At the r2SCAN level, the lutetium copper selenide LuCuSe2 in P3m1 shows an electronic permittivity by r2SCAN of 8.64.

At the r2SCAN level, Cl2I2Ta in Immm shows an electronic permittivity by r2SCAN of 5.27.

According to r2SCAN, BMg2O6Ta in Cmcm has an electronic permittivity by r2SCAN of 3.53.

At the r2SCAN level, Al3B2O20P5 in C2 shows an electronic permittivity by r2SCAN of 2.28.

At the r2SCAN level, the lutetium gallium tungsten oxide LuGaWO6 in P312 shows an electronic permittivity by r2SCAN of 4.61.

At the r2SCAN level, the barium hafnium niobium oxide Ba8Hf3Nb4O24 in P-3m1 shows an electronic permittivity by r2SCAN of 4.50.

According to r2SCAN, RbCaCl3 in R-3 has an electronic permittivity by r2SCAN of 2.39.

At the r2SCAN level, the lithium thallium oxide Li3TlO2 in R-3m shows an electronic permittivity by r2SCAN of 5.38.

According to r2SCAN, InGaSe3 in R3m has an electronic permittivity by r2SCAN of 7.87.

According to r2SCAN, F2Na5O4V in P21 has an electronic permittivity by r2SCAN of 2.39.

At the r2SCAN level, the cesium thallium tantalum sulfide Cs2TlTaS4 in Aem2 shows an electronic permittivity by r2SCAN of 4.21.

At the r2SCAN level, BH2NaO12S3 in P1 shows an electronic permittivity by r2SCAN of 2.30.